| Crystal | Space group | Case | Functional | Result |
|---|---|---|---|---|
| rhombohedral AgFe2Co3O8 | R3m | - | r2SCAN | magnetic moment 0.00 Bohr magnetons per atom |
| cubic TiNF | F-43m | on the lattice of HfNF | rSCAN | lowest optical-branch frequency at the BZ center (negative for an imaginary mode) -94.77 cm⁻¹ |